Calculated properties

1. orthorhombic MgPtAu (Cmcm): DFT-r2SCAN reflectivity at 450 nm 53 %, reflectivity at 550 nm 61 %, reflectivity at 633 nm 64 %, reflectivity at 650 nm 64 %
2. monoclinic PaSnI₆ (C2/m): r2SCAN+rVV10 average QTAIM atomic volume of Pa 22.5 Å³, average QTAIM atomic volume of Sn 24.7 Å³, average QTAIM atomic volume of I 50.1 Å³
3. rhombohedral LiZn₄As₃ (R3̄m): DFT-r2SCAN hole effective mass mh* in the (001) plane 0.43 m₀, c-axis hole effective mass 1.3 m₀
4. Y2Au2Bi (P4/mbm): r2SCAN+rVV10 worst-axis ρ0λ 31.7 ×10⁻¹⁶ Ω m²
5. Ti6Pd5Au (Cmmm): DFT-r2SCAN worst-axis ρ0λ 10.6 ×10⁻¹⁶ Ω m²
6. monoclinic Sc₆Ge₂SbSe₃ (C2/m): DFT-r2SCAN (remark: metallic, and in good metals electrons carry most of the heat) ratio of bulk modulus to shear modulus 1.53, vl 5.44 km s⁻¹, transverse elastic wave velocity vt 3.22 km s⁻¹, average sound velocity 3.56 km s⁻¹, θD 381 K, lower limit of lattice thermal conductivity 0.85 W/m-K
7. cubic Laves phase NdIr₂: DFT-r2SCAN Nd 5d partial density of states at the Fermi level per eV per Nd atom 0.29, Ir 5d partial density of states at the Fermi level per eV per Ir atom 0.40
8. hexagonal Mg₃CuAl₃Si₂ (P6̄2m): DFT-r2SCAN average QTAIM atomic volume of Mg 6.1 Å³, average QTAIM atomic volume of Cu 29.0 Å³, average QTAIM atomic volume of Al 11.2 Å³, average QTAIM atomic volume of Si 35.1 Å³